Calculated properties

1. tetragonal InSe4Sn3(110) surface (P4/mmm), 5.9 Å film: HSE03 (remark: doubtful: it includes the strain energy of another functional's geometry) surface energy σ 0.09 J/m²
2. cubic H6Mg2Ru(111) surface (Fm-3m), 11.4 Å film: PET-MAD-S 1.6 (machine-learned potential) surface energy σ 0.57 J/m²
3. monoclinic O4RhSb(010) surface (P21/c), 4.6 Å film: PBEsol surface energy σ 1.14 J/m²
4. Ti4Fe (I4/m), (100) surface, 10.6 Å film: HISS (remark: doubtful: it includes the strain energy of another functional's geometry) surface energy σ 2.90 J/m²
5. tetragonal CuNb2Ti(110) surface (P4mm), 9.2 Å film: optB88-vdW (remark: doubtful: it includes the strain energy of another functional's geometry) surface energy σ 2.20 J/m²
6. tetragonal Al4CuTi5(101) surface (P4/mmm), 11.1 Å film: PET-OMat-S (machine-learned potential) surface energy σ 1.91 J/m²
7. Mg4ZnSe5 (I-4m2), (100) surface, 8.3 Å film: BLYP (remark: doubtful: it includes the strain energy of another functional's geometry) surface energy σ 0.38 J/m²
8. tetragonal Ag2ScY3(110) surface (P4/mmm), 10.1 Å film: PBEsol surface energy σ 1.07 J/m²
9. rhombohedral Co2CuNi(11-20) surface (R3m), 3.7 Å film: HSE06 (remark: doubtful: it includes the strain energy of another functional's geometry) surface energy σ 1.64 J/m²
10. K2Pd2CoS4 (Fmmm), (110) surface, 5.3 Å film: LDA (remark: doubtful: it includes the strain energy of another functional's geometry) surface energy σ 0.93 J/m²
11. cubic AlCoRh2(110) surface (Fm-3m), 6.3 Å film: PBEsol surface energy σ 2.23 J/m²
12. cubic B6Y(110) surface (Pm-3m), 5.8 Å film: HISS (remark: doubtful: it includes the strain energy of another functional's geometry) surface energy σ 3.17 J/m²
13. cubic Bi2Mg6N(111) surface (Fm-3m), 10.4 Å film: HSE06 (remark: doubtful: it includes the strain energy of another functional's geometry) surface energy σ 0.49 J/m²
14. rhombohedral InNZr2(11-20) surface (R-3m), 9.8 Å film: r²SCAN surface energy σ 1.64 J/m²
15. orthorhombic SSnTe(110) surface (Imma), 11.1 Å film: PBEsol surface energy σ 0.30 J/m²
16. BaPtZn3 (Cmc21), (110) surface, 8.1 Å film: r2SCAN+D3(BJ)-ATM surface energy σ 0.87 J/m²